Simulation summary

crystal	symmetry	method	result
SnBa$_{3}$S	Pnma, No. 62	r²SCAN	density ρ 4.44 g/cm^3; energy above the convex hull of competing phases 31 meV/atom; atomization energy per atom 3.87 eV/atom
ordered Sn$_{0.75}$Ge$_{0.25}$As	Pm$\bar{3}$m, No. 221	r²SCAN	density ρ 6.64 g/cm^3; energy above the convex hull of competing phases 92 meV/atom; atomization energy per atom 3.10 eV/atom; density of states at the Fermi level 0.35 per eV per atom